Within Meep, on r2SCAN, gamma′-Fe4N in Pm-3m is found to have a polarization extinction ratio (PER) of the wire grid at 193 nm of 24.0 dB and a WGP transmission T (λ = 193 nm) of 29 %. Within Meep, on r2SCAN+U with the gap of HSE06, MnV$_{2}$O$_{5}$ in Cmcm is found to have a polarization extinction ratio (PER) of the wire grid at 193 nm of 16.3 dB and a WGP transmission T (λ = 193 nm) of 41 %. GeSiS$_{3}$ in P2$_{1}$/c (gap: HSE06, wavelength: 193, period: 100, width: 30, height: 300) was studied in Meep, on r2SCAN with the gap of HSE06 (remark: a lower bound), where its polarization extinction ratio (PER) of the wire grid at 193 nm equals 58.4 dB. NaV$_{3}$O$_{7}$ in Pmn2$_{1}$ was studied in Meep, on r2SCAN+U with the gap of HSE06, where its polarization extinction ratio (PER) of the wire grid at 193 nm equals 22.7 dB and its WGP transmission T (λ = 193 nm) equals 27 %. Within Meep, on r2SCAN+D4 with the gap of HSE06, rhombohedral Sb$_{2}$Te$_{3}$ is found to have a polarization extinction ratio (PER) of the wire grid at 193 nm of 10.0 dB and a WGP transmission T (λ = 193 nm) of 23 %. SrNi$_{2}$As$_{2}$ in I4/mmm was studied in Meep, on r2SCAN, where its polarization extinction ratio (PER) of the wire grid at 193 nm equals 24.1 dB and its WGP transmission T (λ = 193 nm) equals 28 %. LaAg6Ga2 in P4/mmm was studied in Meep, on r2SCAN, where its polarization extinction ratio (PER) of the wire grid at 193 nm equals 8.6 dB and its WGP transmission T (λ = 193 nm) equals 23 %. Within Meep, on r2SCAN, Sr$_{4}$Tl$_{2}$N in I4$_{1}$/amd is found to have a polarization extinction ratio (PER) of the wire grid at 193 nm of 2.8 dB and a WGP transmission T (λ = 193 nm) of 16 %.